DFT results

## ZrO2 (zirconium oxide) [Cmcm], (110) surface
DFT (r2SCAN) results
surface energy per unit area: 0.07 J/m2
measured: ZrO2 (amorphous): mean surface energy 0.7 J/m² (surface enthalpy, derived from experimental data)

## O5 Pd2 Si1 Zn1 [P2221]
DFT (r2SCAN) results
total magnetic moment per atom: 0.00 Bohr magnetons per atom

## BiCd3Br3 (bismuth cadmium bromide) [Pm]
r²SCAN+rVV10 results
mass density: 5.53 g/cm³
E_hull (compound itself excluded from the hull): 102 meV per atom
crystal binding energy relative to isolated atoms: 2.14 eV per atom

## SrPrCuSe3 (strontium praseodymium copper selenide) [Pnma]
an optimally tuned hybrid results
remark: 4f levels left out
computed bandgap energy: 2.30 eV

## Sn2WO4 (tin tungsten oxide) [R-3], spin polarization neglected
r²SCAN+rVV10 results
computed bandgap energy: 1.18 eV

## LiTiO2 [I41/amd]
DFT (r2SCAN) results
maximum hopping amplitude t_max of the frontier d bands: 0.519 eV
energy spread of the frontier d-orbital levels: 0.19 eV
energy width W of the d bands nearest the Fermi level: 3.20 eV
electronic dimensionality from the connectivity of the dominant hopping integrals: 3

## Mn-Fe compound MnFe [Pnma], (010) surface, spin polarization neglected
DFT-PBEsol results
surface energy per unit area: 3.23 J/m2

## Bi1 S5 Sb2 [C2]
r²SCAN+rVV10 results
mass density: 5.04 g/cm³
crystal binding energy relative to isolated atoms: 3.26 eV per atom